Computed values

Q: What does rev-vdW-DF2//r2SCAN+rVV10 give for the reaction Ga-O-H* + SiH(NMe2)3 → Ga-O-SiH(NMe2)2* + HNMe2 (next cycle's ligand exchange; following O-H* + GaMe3 → O-GaMe2* + CH4 and then O-GaMe2* + H2O → O-GaMe(OH)* + CH4 and then O-GaMe(OH)* + H2O → O-Ga(OH)2* + CH4; the grafted Ga is bonded to one O and one OH of the surface) on α-cristobalite SiO2(101) surface with 4.9 single silanol groups/nm² (periodic cell with a 1.63 nm² cross section) (remark: not checked against measurements; includes a rearrangement of the surface; the starting surface has a lower form)?
A: The ΔE_ads of the pre-reaction complex (negative when bound) is -1.21 eV.